Simulation summary

Q: What does PBE+D3(BJ) give for NbW2MoSe8 (space group Pmm2)?
A: The longest Mo–neighbour distance in the first coordination sphere is 2.541 Å.

Task: estimate the PBE+D3(BJ) result for Mo2S3Se (space group Pmn21) (+1.5% biaxial strain in the (010) plane).
Answer: longest Mo–neighbour distance in the first coordination sphere 2.530 Å and ε_zz (z normal to the (010) plane) -0.524 %

Task: estimate the r²SCAN+D3(BJ) result for Mo3ReS4Se4 (space group Pm) (+2.4% biaxial strain in the (001) plane).
Answer: longest Mo–neighbour distance in the first coordination sphere 2.577 Å and ε_zz (z normal to the (001) plane) -1.257 %

Task: estimate the r²SCAN result for TiMoSi2 (space group Pmm2) (-1.5% biaxial strain in the (001) plane).
Answer: longest Mo–neighbour distance in the first coordination sphere 3.070 Å and ε_zz (z normal to the (001) plane) 2.035 %

Q: What does GGA-PBE give for orthorhombic ReMo (space group Cmm2, no. 35) (at 9 GPa)?
A: The longest Mo–neighbour distance in the first coordination sphere is 2.712 Å and the dilatation ΔV/V is -2.696 %.

Q: What does PBE+D3(BJ) give for β-MoTe2 (+4.5% biaxial strain in the (001) plane)?
A: The longest Mo–neighbour distance in the first coordination sphere is 3.038 Å and the ε_zz (z normal to the (001) plane) is -3.568 %.

Q: What does PBE+D3(BJ) give for monoclinic MoWSSe3 (space group Cm, no. 8) (-1.6% biaxial strain in the (100) plane)?
A: The longest Mo–neighbour distance in the first coordination sphere is 2.526 Å and the ε_zz (z normal to the (100) plane) is 0.630 %.

Task: estimate the PBE+D3(BJ) result for monoclinic MoSeTe (space group P2_1/m, no. 11) (+1.6% biaxial strain in the (001) plane).
Answer: longest Mo–neighbour distance in the first coordination sphere 2.844 Å and ε_zz (z normal to the (001) plane) -2.484 %

Q: What does r²SCAN give for B19 MoIr (space group Pmma) (+1% uniaxial strain along [010])?
A: The longest Mo–neighbour distance in the first coordination sphere is 2.804 Å and the mean ε_trans is -0.215 %.

Task: estimate the GGA-PBEsol result for orthorhombic MoW2Si6 (space group C222, no. 21) (at 8 GPa).
Answer: longest Mo–neighbour distance in the first coordination sphere 2.643 Å and dilatation ΔV/V -3.186 %

Task: estimate the PBE+D3(BJ) result for Nb2WMoS8 (space group Cm) (-1.2% biaxial strain in the (100) plane).
Answer: longest Mo–neighbour distance in the first coordination sphere 2.409 Å and ε_zz (z normal to the (100) plane) 0.393 %

Q: What does GGA-PBEsol give for MoFeB2 (space group Pmc21) (-1% biaxial strain in the (100) plane)?
A: The longest Mo–neighbour distance in the first coordination sphere is 2.308 Å and the ε_zz (z normal to the (100) plane) is 0.776 %.

Q: What does PBE+D3(BJ) give for orthorhombic ordered Mo0.25W0.75S2 (space group Imm2, no. 44) (-1% biaxial strain in the (010) plane)?
A: The longest Mo–neighbour distance in the first coordination sphere is 2.399 Å and the ε_zz (z normal to the (010) plane) is 0.341 %.

Task: estimate the LDA result for monoclinic Mo3W2Nb (space group C2/m, no. 12) (-1.6% biaxial strain in the (001) plane).
Answer: longest Mo–neighbour distance in the first coordination sphere 2.736 Å and ε_zz (z normal to the (001) plane) 1.301 %

Task: estimate the rev-vdW-DF2 result for monoclinic MoTiZr2S8 (space group P2/m, no. 10) (+1% uniaxial strain along [100]).
Answer: longest Mo–neighbour distance in the first coordination sphere 2.466 Å and mean ε_trans -0.164 %

Task: estimate the LDA result for monoclinic MoW2NbSi8 (space group P2/m, no. 10) (-0.5% biaxial strain in the (010) plane).
Answer: longest Mo–neighbour distance in the first coordination sphere 2.610 Å and ε_zz (z normal to the (010) plane) 0.361 %